DFT results

When a tetragonal strontium hafnium oxide(110) slab in No. 140 is calculated with DFT-r2SCAN, the ionization energy calculated with the slab's functional is 5.33 eV and the electron affinity calculated with the slab's functional is 0.63 eV.